monoclinic double perovskite NbO₆ScSr₂, positive charge carriers (holes) by HSE06+SOC -> largest ratio of power factor to scattering time at 300 K 32 ×10¹⁰ W/(m K² s), largest ratio of power factor to scattering time at 600 K 50 ×10¹⁰ W/(m K² s), largest ratio of power factor to scattering time at 900 K 57 ×10¹⁰ W/(m K² s)
MoSeS in P-3m1 by r2SCAN+rVV10 -> average on-site harmonic force constant for molybdenum 383 N/m, average on-site harmonic force constant for selenium 197 N/m, average on-site harmonic force constant for sulfur 199 N/m
Sb3AsTe6 in P21/m, holes by r2SCAN+SOC (remark: The undoped crystal's own electrons and holes change the coefficient by 10 μV/K or more up to 10¹⁹ per cm³ at 300 K, up to 10²⁰ at 600 K and up to 10²⁰ at 900 K, and the second set's often at heavier doping and lower temperature too. Those values, of which some even have their sign reversed, hang on the gap, and on giving electrons and holes the same relaxation time. r2SCAN usually makes a gap too narrow. HSE06 gives these bands a gap of 0.28 eV) -> thermopower at 900 K for a doping level of 1e+18 cm⁻³ -89 uV/K, thermopower at 900 K for a doping level of 1e+19 cm⁻³ -79 uV/K, thermopower at 900 K for a doping level of 1e+20 cm⁻³ 38 uV/K, thermopower at 900 K for a doping level of 1e+21 cm⁻³ 96 uV/K
Hf in P63/mmc by r²SCAN -> ω_p (E ∥ a) 4.4 eV, plasma frequency ω_p along c 4.4 eV
CaSn₃ in Pm3̄m by PBEsol+SOC -> superconducting gap Δ 0.042 meV, London magnetic penetration depth 50 nm, ξ 3100 nm, γ (with electron-phonon mass enhancement) 3.8 mJ/(K² mol of formula units), N_↑(E_F) + N_↓(E_F) 0.28 per eV per atom, plasma frequency ω_p 4.8 eV
MgSSeZn in P3m1, negative charge carriers (e⁻) by r2SCAN+SOC -> thermopower at 300 K for a doping level of 1e+18 cm⁻³ -278 uV/K, thermopower at 300 K for a doping level of 1e+19 cm⁻³ -110 uV/K, thermopower at 300 K for a doping level of 1e+20 cm⁻³ -29 uV/K
MgSe₂Zn in P4̄m2, positive charge carriers (holes) by PBEsol on HSE06 bands+SOC -> carrier drift mobility in the a direction at 300 K 35 cm2/V·s, drift mobility along the c axis at 300 K 33 cm2/V·s
AuBiSSe in R3m, negative charge carriers (e⁻) by HSE06+SOC -> largest ratio of power factor to scattering time at 300 K 2.8 ×10¹⁰ W/(m K² s), largest ratio of power factor to scattering time at 600 K 8.0 ×10¹⁰ W/(m K² s), largest ratio of power factor to scattering time at 900 K 14 ×10¹⁰ W/(m K² s)
Ag₂AsF₅O in Imm2 by r²SCAN (remark: has imaginary modes) -> most negative vibrational frequency of the lattice -54 cm⁻¹, phonon cutoff frequency 842 cm⁻¹, highest zone-center longitudinal optical phonon frequency 841 cm⁻¹
DyAsO4 in I41/amd, holes by HSE06 -> thermopower at 900 K for a doping level of 1e+18 cm⁻³ 875 uV/K, thermopower at 900 K for a doping level of 1e+19 cm⁻³ 676 uV/K, thermopower at 900 K for a doping level of 1e+20 cm⁻³ 478 uV/K, thermopower at 900 K for a doping level of 1e+21 cm⁻³ 280 uV/K
YGaTe3 in Ama2 by HSE06+SOC -> S_a (undoped, 600 K) -85 uV/K, S_a (undoped, 900 K) -82 uV/K, undoped b-axis Seebeck coefficient at 600 K -429 uV/K, undoped b-axis Seebeck coefficient at 900 K -321 uV/K, Seebeck tensor component S_cc at 600 K without doping -134 uV/K, Seebeck tensor component S_cc at 900 K without doping -167 uV/K
Ba₃Mo₂O₉ in R3̄c, at 300 kelvin by r²SCAN -> κ_L,a 1.1 W/(m·K), lattice thermal conductivity along [010] 1.1 W/(m·K), κ_ph ∥ c 1.4 W/(m·K)
GaAlSb2 in P-4m2, at 600 K by r2SCAN+rVV10 -> κ_L,a 17 W/(m·K), lattice thermal conductivity along [010] 17 W/(m·K), κ_ph ∥ c 16 W/(m·K)
BaPdPtSb₂ in I4/mmm by r²SCAN -> ω_p (E ∥ a) 4.2 eV, plasma frequency ω_p along c 2.5 eV
Nb₂Ni₄O₉ in Pbcn by r2SCAN+U -> first-neighbor distance r(Nb–O) 1.83 Å, first-neighbor distance r(Ni–O) 1.98 Å
monoclinic Li₂MnO₃ by r2SCAN+U and HSE06 -> high-frequency dielectric constant 4.78, lattice contribution to the permittivity ε_latt 11.3, RI 2.19, Δn 0.420, reflectance in the transparent region below the gap 0.139, optical polarizability 6.57 Å³ per formula unit
tantalum mononitride (TaN) in I4₁md by r²SCAN -> per-axis rms displacement of Ta atoms from equilibrium at 298 K 0.037 Å, per-axis rms displacement of N atoms from equilibrium at 298 K 0.054 Å
Cr₃GaSe₈Zn₂ in R3̄m, at 600 kelvin by r²SCAN -> phonon thermal conductivity (κ_ph) 3.8 W/(m·K), lattice thermal conductivity κ_l in the absence of isotopic disorder 3.8 W/(m·K), lattice thermal conductivity at a grain size of 100 nm 2.3 W/(m·K), lattice thermal diffusivity 2.0 mm²/s, ρc_v 1.93 MJ/(m³ K), heat-capacity-weighted anharmonic phonon linewidth as a percentage of frequency 2.5
CaCoO₆Sr₃ in R3̄c by r2SCAN+U -> average on-site harmonic force constant for strontium 126 N/m, average on-site harmonic force constant for calcium 192 N/m, average on-site harmonic force constant for cobalt 428 N/m, average on-site harmonic force constant for oxygen 147 N/m
RbKNa2S2 in P4mm by r2SCAN+rVV10 -> specific heat c_v at 298 K 0.607 kJ/(kg K)
1T''-niobium ditelluride, at 600 kelvin by r2SCAN+rVV10 -> median speed of heat-carrying phonons along the highest-κ direction 1.7 km/s, κ-weighted median phonon lifetime for transport along the most conductive direction 12 ps
BeCdSn2As4 in I-42m by r2SCAN+SOC (remark: The undoped crystal's own electrons and holes change the coefficient by 10 μV/K or more up to 10¹⁹ per cm³ at 600 K and up to 10²⁰ at 900 K, and the second set's often at heavier doping and lower temperature too. Those values, of which some even have their sign reversed, hang on the gap, and on giving electrons and holes the same relaxation time. r2SCAN usually makes a gap too narrow. HSE06 gives these bands a gap of 0.60 eV) -> 300 K intrinsic carrier concentration 3.2e+16 cm^-3, 600 K intrinsic carrier concentration 1.4e+18 cm^-3, 900 K intrinsic carrier concentration 6.9e+18 cm^-3
Au₄ScY in P4/mmm by r²SCAN -> electron-phonon resistivity at 300 K 12.0 uOhm cm
K2PdCl4 in P4/mmm by r2SCAN and r2SCAN+rVV10 -> ε(0) 4.5
Cu2In2O5 in Pna21 by r²SCAN -> phonon cutoff frequency 636 cm⁻¹, highest zone-center longitudinal optical phonon frequency 636 cm⁻¹, first moment of the normalized phonon density of states 325 cm⁻¹, equivalent Debye temperature for the first phonon frequency moment 623 K, max. phononic bandgap width 30 cm⁻¹, zero-point vibrational energy 60.4 meV atom⁻¹
Ag2Al2Se3S in C2, at 300 K by r²SCAN -> phonon thermal conductivity (κ_ph) 0.66 W/(m·K), lattice thermal conductivity κ_l in the absence of isotopic disorder 0.66 W/(m·K), lattice thermal conductivity at a grain size of 100 nm 0.58 W/(m·K), lattice thermal diffusivity 0.41 mm²/s, ρc_v 1.60 MJ/(m³ K), heat-capacity-weighted anharmonic phonon linewidth as a percentage of frequency 4.6
AgCu2VSe4 in P-42m, at 600 K by r²SCAN -> a-axis κ_ph within one 100 nm crystallite 1.1 W/(m·K), lattice thermal conductivity κ_L of an individual 100 nm crystallite along the b axis 1.1 W/(m·K), κ_L along c in a single 100 nm grain 0.77 W/(m·K)
O₁₁Te₄Y₂ in C2/c by r²SCAN -> wavenumber of the highest-lying longitudinal polar phonon 817 cm⁻¹
CaFeOSe in Pnma by r2SCAN and HSE06 -> high-frequency dielectric constant 4.91, lattice contribution to the permittivity ε_latt 5.20, RI 2.22, Δn 0.136, reflectance in the transparent region below the gap 0.143, optical polarizability 10.1 Å³ per formula unit
CdMgTe₂ in Cm by r2SCAN and r2SCAN+rVV10 -> ε(0) 8.6
F₆FeIn in R3̄, at 600 kelvin by r2SCAN+U -> κ_L,a 2.3 W/(m·K), lattice thermal conductivity along [010] 2.3 W/(m·K), κ_ph ∥ c 3.1 W/(m·K)
AlB₆O₁₈ScSr₆ in R3̄, at 300 kelvin by r²SCAN -> phonon thermal conductivity (κ_ph) 2.9 W/(m·K), lattice thermal conductivity κ_l in the absence of isotopic disorder 2.9 W/(m·K), lattice thermal conductivity at a grain size of 100 nm 2.2 W/(m·K), lattice thermal diffusivity 1.2 mm²/s, ρc_v 2.35 MJ/(m³ K), heat-capacity-weighted anharmonic phonon linewidth as a percentage of frequency 2.0